Task: estimate the r2SCAN meta-GGA result for an orthorhombic Zr₄Al₃Ge(001) slab [Pmm2, no. 25] (slab: large).
Answer: E_ads(H) from r2SCAN -0.63 eV

Task: estimate the r2SCAN meta-GGA result for monoclinic La₂Cu₇Al₃ [P2/m, no. 10].
Answer: ρ_calc 6.73 g/cm^3, E_hull (compound itself excluded from the hull) 0 meV per atom, cohesive energy 4.16 eV/atom and electronic DOS g(EF) 0.45 per eV per atom

Q: What does HSE06 hybrid DFT give for monoclinic CuGaOS [P2₁/c, no. 14]?
A: The net spin moment is 0.00 μB per atom.

Task: estimate the HSE06 hybrid DFT result for SrLaAgS3 [C2/m].
Answer: calculated E_gap 1.91 eV

Q: What does HSE06 hybrid DFT give for orthorhombic CdAlSbS [Pca2₁, no. 29]?
A: The calculated E_gap is 1.93 eV.

Task: estimate the r2SCAN meta-GGA result for H at an interstitial site (Hᵢ) in NiAs-type aluminium phosphide.
Answer: binding energy of a single interstitial H atom -0.84 eV, relaxation volume of one H interstitial 8.9 Å3 and total magnetic moment of the cell with one extra H atom relative to the pristine cell 0.00 μB

Task: estimate the G0W0 with spin-orbit coupling result for tetragonal ordered Mg₀.₂₅Cd₀.₂₅Zn₀.₅S [I4̄2m, no. 121].
Answer: calculated E_gap 3.71 eV

Task: estimate the r2SCAN+rVV10, against HSE06's band edges result for Ag on the Pb site (AgPb) in triclinic Cs₂PbO₂ [P1̄, no. 2].
Answer: acceptor transition level relative to the valence band maximum 0.98 eV and depth of the defect's deepest level from the nearer band edge 0.98 eV

Task: estimate the r2SCAN meta-GGA result for the (116) surface of ZrCu2Al5 [I4/mmm].
Answer: E_surf 1.38 J/m²

Task: estimate the r2SCAN meta-GGA result for ZrTa2B6 [P6/mmm].
Answer: net spin moment 0.00 μB per atom

Task: estimate the r2SCAN meta-GGA result for the neutral Al vacancy (VAl) in orthorhombic Ca₂FeAlO₅ (tetracalcium aluminoferrite) [Ima2, no. 46] (Al-rich limit).
Answer: energy of formation 8.65 eV

Task: estimate the HSEsol result for cubic Cs₁₆LiAg₇Nd₈Br₄₈ [Fm3̄m, no. 225] (remark: 4f moments left out).
Answer: net spin moment 0.00 μB per atom

Task: estimate the r2SCAN meta-GGA result for the (411) surface of Ti5GaSb2 [I4/mcm].
Answer: E_surf 1.71 J/m²

Task: estimate the HSE06 hybrid DFT result for LiCa4B3N6 [Im-3m].
Answer: calculated E_gap 3.35 eV

Q: What does r2SCAN meta-GGA give for cubic AlZr₃₁N₃₂ [Pm3̄m, no. 221]?
A: The ρ_calc is 7.17 g/cm^3, the E_hull (compound itself excluded from the hull) is 43 meV per atom, the cohesive energy is 7.11 eV/atom and the electronic DOS g(EF) is 0.28 per eV per atom.

Task: estimate the r2SCAN meta-GGA result for CF-type monocalcium aluminate.
Answer: net spin moment 0.00 μB per atom

Q: What does r2SCAN meta-GGA give for orthorhombic Mg₂HgS₃ [Fdd2, no. 43]?
A: The conduction-band effective mass is 0.28 m₀.

Q: What does r2SCAN meta-GGA give for a cubic Zr₄Ni₂N(100) slab [Fd3̄m, no. 227] (ISPIN = 1)?
A: The E_surf is 2.18 J/m².

Task: estimate the r2SCAN+rVV10 result for orthorhombic ZrSI [Pmmn, no. 59].
Answer: cell volume per atom 27.8 Å3/atom

Q: What does HSE06+D3 give for monoclinic Bi₂AlS₄Cl [P2₁/m, no. 11]?
A: The cell volume per atom is 25.0 Å3/atom.

Task: estimate the r2SCAN, from the Fermi surface result for hexagonal Ca₂Rh₁₂Sb₇ [P6̄, no. 174].
Answer: average unscreened plasma frequency 1.78 eV

Task: estimate the r2SCAN meta-GGA result for a fcc lanthanum(331) slab.
Answer: WF 2.92 eV
When La (P63/mmc) is measured, the work function is 3.3 eV (thermal work function).

Q: What does r2SCAN+rVV10 give for tetragonal CdSb₂ [I4₁22, no. 98]?
A: The ρ_calc is 6.27 g/cm^3, the E_hull (compound itself excluded from the hull) is 20 meV per atom and the cohesive energy is 2.34 eV/atom.

Task: estimate the r2SCAN meta-GGA result for Li3Cu8 [P-1].
Answer: calculated E_gap 0.00 eV